formula  symmetry  theory  result  expt.
orthorhombic NaMgSb  No. 62  r2SCAN  density 3.56 g/cm³; cohesive energy 2.44 eV/atom  -
orthorhombic DyTi₂O₅  No. 55  r2SCAN  density 6.09 g/cm³; energy above competing phases 27 meV/atom  -
cubic LiBeSb  No. 216  r2SCAN  density 4.17 g/cm³; energy above competing phases 101 meV/atom; cohesive energy 2.88 eV/atom  -
orthorhombic Cs₂Ni₃Se₄  No. 69  r2SCAN  density 5.14 g/cm³; energy above competing phases -61 meV/atom; cohesive energy 3.61 eV/atom  -
LiIr2Sn  Fm-3m  PBEsol  density 14.63 g/cm³; states at Fermi level 0.25 per eV per atom  -
orthorhombic Li₂CoO₃  No. 36  r2SCAN+U  density 3.14 g/cm³; energy above competing phases 131 meV/atom  -
orthorhombic SnICl  No. 62  rev-vdW-DF2  density 4.97 g/cm³; energy above competing phases -7 meV/atom  -
tetragonal OsGa₃  No. 136  r2SCAN  density 9.30 g/cm³; energy above competing phases -143 meV/atom; cohesive energy 4.45 eV/atom  -
monoclinic Ag₂HgI₄  No. 4  r2SCAN  density 5.64 g/cm³; cohesive energy 1.92 eV/atom  Ag2HgI4 (α (tetragonal)): density 6.02 g/cm³
monoclinic SbO₂(OH)  No. 9  r2SCAN  density 5.55 g/cm³; energy above competing phases -9 meV/atom; cohesive energy 3.99 eV/atom  -
Bi2Sb2Te2S  R-3m  rev-vdW-DF2  density 7.14 g/cm³; energy above competing phases 5 meV/atom; states at Fermi level 0.02 per eV per atom  -
half-Heusler TiNiGe  -  r2SCAN  density 6.71 g/cm³; energy above competing phases -140 meV/atom; cohesive energy 5.15 eV/atom  TiNiGe (NiTiSi type, Pnma): density 7.11 g/cm³ (293 K, X-ray density, X-ray diffraction)
monoclinic Rb₂TeI₂Cl₄  No. 12  r2SCAN+rVV10  density 3.80 g/cm³; energy above competing phases 39 meV/atom; cohesive energy 2.66 eV/atom  -
ScNb7  Im-3m  r2SCAN  density 7.81 g/cm³; energy above competing phases 97 meV/atom; cohesive energy 6.03 eV/atom; states at Fermi level 1.36 per eV per atom  -
PdAlSi  F-43m  r2SCAN  density 5.54 g/cm³; energy above competing phases 113 meV/atom; cohesive energy 4.62 eV/atom; states at Fermi level 0.32 per eV per atom  -
orthorhombic ordered SrSn₀.₂₅Si₀.₇₅  No. 25  r2SCAN  density 3.89 g/cm³; energy above competing phases 32 meV/atom; cohesive energy 3.63 eV/atom; states at Fermi level 0.32 per eV per atom  -
tetragonal YPdBe₃  No. 107  PBEsol  density 5.32 g/cm³; states at Fermi level 0.47 per eV per atom  -
monoclinic Na₂Zn₂O₃  No. 14  r2SCAN  density 4.20 g/cm³; energy above competing phases 6 meV/atom; cohesive energy 3.52 eV/atom  -
PbLuCuS3  Cmcm  r2SCAN+rVV10  density 7.28 g/cm³; energy above competing phases -20 meV/atom; cohesive energy 4.80 eV/atom  PbLuCuS3 (phase not stated): density 7.124 g/cm³ (orthorhombic, calculated from X-ray cell)
orthorhombic TiTaH₃  No. 67  r2SCAN  density 9.04 g/cm³; energy above competing phases 86 meV/atom; cohesive energy 4.25 eV/atom; states at Fermi level 0.23 per eV per atom  -
hexagonal CeRu₃B₂  No. 191  r2SCAN  density 9.79 g/cm³; energy above competing phases -23 meV/atom; cohesive energy 6.41 eV/atom; states at Fermi level 0.65 per eV per atom  -
trigonal YInTe₃  No. 164  optB86b-vdW  density 5.42 g/cm³; energy above competing phases 47 meV/atom; states at Fermi level 0.02 per eV per atom  -
orthorhombic MoO₂  No. 60  r2SCAN  density 6.57 g/cm³; cohesive energy 5.83 eV/atom; states at Fermi level 0.276 per eV per atom  MoO2 (P21/c): density 6.47 g/cm³ (given as specific gravity), cohesive energy 6.03 eV per atom (atomization enthalpy at 298 K, from measured heats, thermochemical cycle)
KHF2  Pnnm  r2SCAN  density 2.02 g/cm³; energy above competing phases 16 meV/atom; cohesive energy 3.65 eV/atom  KHF2 (I4/mcm): density 2.37 g/cm³
K2Lu3Zn6Ge4  P-3m1  PBEsol  density 6.59 g/cm³; states at Fermi level 0.35 per eV per atom  -
rhombohedral ordered Ba₀.₅Sr₀.₅O  No. 166  r2SCAN+rVV10  density 5.64 g/cm³; energy above competing phases 22 meV/atom; cohesive energy 5.38 eV/atom  -
Hf2NbTe2  I4/mmm  vdW-DF3-opt2  density 9.91 g/cm³; energy above competing phases -25 meV/atom; states at Fermi level 0.47 per eV per atom  -
orthorhombic PdSe₂  No. 58  r2SCAN  density 7.04 g/cm³; energy above competing phases 52 meV/atom; cohesive energy 3.33 eV/atom; states at Fermi level 0.57 per eV per atom  PdSe2 (distorted pyrite-type orthorhombic, Pbca): density 6.77 g/cm³
tetragonal MgAl₂S₄  No. 121  PBEsol  density 2.28 g/cm³  -
TlCrSn2Se6  P-31m  r2SCAN+rVV10  density 5.36 g/cm³; energy above competing phases 9 meV/atom; cohesive energy 3.47 eV/atom  -
orthorhombic LiCe₂N₃  No. 71  r2SCAN+rVV10  density 6.87 g/cm³; energy above competing phases 74 meV/atom; cohesive energy 5.48 eV/atom  -
trigonal KBaScF₆  No. 156  r2SCAN  density 4.15 g/cm³; cohesive energy 5.35 eV/atom  -